## ZnTiO₃ (Pnma, #62), constrained to the CdTiO₃ lattice
GW (G₀W₀@HSE06) results
median optical transition energy: 7.133 eV

## Pb₂HgO₂Cl₂ (C2/m, #12)
GGA-PBEsol results
computed electronic band gap: 2.18 eV

## ordered MoVS₀.₅Te₃.₅ (P3m1, #156)
TASK results
density of states N(E) averaged over approximately EF ± 0.4 eV: 0.303 states/eV per atom
spin polarization around the Fermi energy: 28.03 %
largest on-site spin moment: 1.646 μ_B

## InSeS (C2/m, #12)
RPA@r²SCAN results
ΔHf: -0.63 eV atom⁻¹

## ordered CdS₀.₂₅Se₀.₅Te₀.₂₅ (P4/mmm, #123)
GGA-PBEsol results
bulk modulus B: 67 GPa

## ordered Ga₀.₅Al₀.₅N (P6₃mc, #186)
HSE06+D3(BJ) results
computed electronic band gap: 3.95 eV

## CaAlSbS (R3m, #160)
r²SCAN results
electron effective mass m*: 0.81 m_e

## TiMo2AlC2 (P63/mmc)
GGA-PBEsol results
density of states N(E) averaged over approximately EF ± 0.4 eV: 0.439 states/eV per atom
VRH shear modulus G: 141.8 GPa
VRH-averaged elastic modulus E: 353.9 GPa
elastic tensor component C11: 413.6 GPa
elastic tensor component C12: 155.1 GPa
elastic tensor component C13: 145.4 GPa

## ordered Cd₀.₁₂₅Zn₀.₈₇₅O (P3m1, #156)
r²SCAN results
computed electronic band gap: 0.97 eV

## MnFe₃B₄ (Pmm2, #25)
HSE results
magnetic moment per atom: 1.21 μB/atom

## Mo₂Co₅Rh (Amm2, #38), biaxially strained by +1% in the (010) plane
GGA-PBEsol results
lattice parameter a: 4.124 angstrom
lattice constant b: 5.113 angstrom
unit cell dimension c: 8.916 angstrom
density ρ: 10.41 g cm⁻³
average nearest-neighbor distance: 2.499 angstrom
minimum first-shell distance around Mo: 2.480 angstrom

## LaVO₃ (Imma, #74)
vdW-DF-C09 results
density of states N(E) averaged over approximately EF ± 0.2 eV: 0.746 states/eV per atom
largest on-site spin moment: 1.192 μ_B
lab value: LaVO3 (phase not stated): ordered moment = 1.3 μB (for V, C-type antiferromagnetic phase, approximate)